DFT results

When Ir substituting for Pt in Ca3Pt2In3 (space group P31m) (1 in 6) is calculated with r2SCAN meta-GGA, the length of lattice vector a is 7.426 Å, the c lattice constant is 4.086 Å, the doped-site bond distance d$_{avg}$, averaged over the 9 nearest neighbours is 2.951 Å and the ΔV/V (per-atom volumes) is 0.112 %.
We ran HSE06 hybrid DFT on monoclinic CsNaMg$_{2}$Sb$_{2}$ (space group C2/m, no. 12) and found that its calculated bandgap is 1.5 eV.